crystal	symmetry	system	theory	remark	surface energy [J/m²]
rutile-type iridium dioxide	-	(101)-oriented surface, 12.9-Å-thick slab	MACE-MPA-0 (machine-learned potential)	-	1.74
SrAgIn$_2$ intermetallic	R$\bar{3}$m	(11$\bar{2}$0)-oriented surface, 4.7-Å-thick slab	optPBE-vdW	-	0.65
Pt$_5$Cu intermetallic	C2/m	(110)-oriented surface, 10.7-Å-thick slab	r2SCAN+SOC	doubtful: it includes the strain energy of another functional's geometry	1.95
Rh2O3	Pbcn	(100) surface, 10.8 Å film	CHGNet 0.3.0 (machine-learned potential)	-	0.63
zinc(II) oxide (ZnO)	Pnma	(001)-oriented surface, 7.8-Å-thick slab	r2SCAN+D3(BJ)	-	0.77
ScFe$_4$As$_2$ (scandium iron arsenide)	P4$_2$/mnm	(100)-oriented surface, 10.4-Å-thick slab	HISS	doubtful: it includes the strain energy of another functional's geometry	1.14
RhAg$_2$F$_8$ (rhodium silver fluoride)	C2/m	(100)-oriented surface, 9.6-Å-thick slab	r2SCAN	doubtful: the cells may be in different spin or electronic states, so their differences needn't come from the stated change	0.31
RbAlS$_2$ (rubidium aluminum sulfide)	Ama2	(110)-oriented surface, 10.5-Å-thick slab	HSE12+SOC	doubtful: it includes the strain energy of another functional's geometry	0.55